r2SCAN run on amorphous GaZnO_x (Ga/Zn = 2/1), O atom (bonded to 1 Ga and 2 Zn at 1.82 to 2.10 Å), pristine, quenched model 5 (remark: such values missed their lab check; a learned potential made the glass; the sign means little, as η is near 1) finished: electric quadrupole coupling constant C_Q of the O-17 nucleus = -4.92 MHz, electric field gradient asymmetry parameter = 0.96
LAK on r2SCAN geometries run on amorphous Ga-Zn oxide (Ga:Zn = 5:1), O atom (bonded to 1 Ga and 2 Zn; 3.11 Å from the defect) at an O vacancy (charge 0; the missing O was bonded to 3 Ga; nearest metals Ga at 1.5 Å, Ga at 1.7 Å, Ga at 2.9 Å, Ga at 3.0 Å and Zn at 3.5 Å) (remark: such values missed their lab check; a learned potential made the glass; the sign means little, as η is near 1) finished: electric quadrupole coupling constant C_Q of the O-17 nucleus = -5.09 MHz
HSE06 on r2SCAN geometries run on amorphous GaZnO_x (Ga/Zn = 1/1), O atom (bonded to 1 Ga and 2 Zn; 3.42 Å from the defect) at interstitial H (charge -1; as H on metal; nearest metals Zn at 1.6 Å, Zn at 1.7 Å, Ga at 3.2 Å, Ga at 3.2 Å and Ga at 3.5 Å) (remark: such values missed their lab check; a learned potential made the glass; usually not the lowest form at this charge; includes a lasting rearrangement of the glass) finished: electric quadrupole coupling constant C_Q of the O-17 nucleus = 6.01 MHz
r2SCAN run on amorphous 2:3:1 indium-gallium-zinc oxide, O atom (bonded to 1 In, 2 Ga and 1 Zn; 3.79 Å from the defect) at interstitial H (charge +1; as a hydroxyl; nearest metals Zn at 2.5 Å, In at 2.7 Å, Zn at 2.7 Å, In at 2.8 Å and Ga at 3.1 Å) (remark: such values missed their lab check; a learned potential made the glass; includes a lasting rearrangement of the glass) finished: electric quadrupole coupling constant C_Q of the O-17 nucleus = -1.12 MHz, electric field gradient asymmetry parameter = 0.46